{"formula": "cassiterite (tin(IV) oxide)", "xc": "DFT-PBE", "highest vibrational frequency at Γ including longitudinal-transverse optical splitting [1/cm]": 706}
{"formula": "zinc-blende ZnS", "sg": "F-43m", "experiment": "zone-centre LO phonon = 350 cm⁻¹ (zincblende, 298 K, Raman scattering)", "xc": "RPBE", "highest vibrational frequency at Γ including longitudinal-transverse optical splitting [1/cm]": 318, "ωLO(Γ) [1/cm]": 318}
{"formula": "spinel zinc thiochromite", "sg": "Fd-3m, #227", "xc": "PBE+D3", "remark": "D3 may have made this false", "highest vibrational frequency at Γ including longitudinal-transverse optical splitting [1/cm]": 380}
{"formula": "Ta4AlC3 MAX phase", "xc": "BEEF-vdW", "remark": "the same as without the splitting, since it is a metal in BEEF-vdW", "highest vibrational frequency at Γ including longitudinal-transverse optical splitting [1/cm]": 703}
{"formula": "NaCl (common salt)", "experiment": "zone-centre LO phonon = 260 cm⁻¹ (at 77 or 295 K)", "xc": "r2SCAN+D4", "highest vibrational frequency at Γ including longitudinal-transverse optical splitting [1/cm]": 265, "ωLO(Γ) [1/cm]": 265}
{"formula": "marshite (copper monoiodide)", "experiment": "zone-centre LO phonon = 151 cm⁻¹ (zincblende, 40 K)", "xc": "revPBE", "highest vibrational frequency at Γ including longitudinal-transverse optical splitting [1/cm]": 128, "ωLO(Γ) [1/cm]": 128}
{"formula": "rock-salt strontium monosulfide", "sg": "Fm-3m, #225", "experiment": "zone-centre LO phonon = 284 cm⁻¹ (NaCl type)", "xc": "DFT-PBE", "highest vibrational frequency at Γ including longitudinal-transverse optical splitting [1/cm]": 277, "ωLO(Γ) [1/cm]": 277}
{"formula": "SrBi2Nb2O9", "sg": "Cmc21", "xc": "r2SCANh", "highest vibrational frequency at Γ including longitudinal-transverse optical splitting [1/cm]": 904}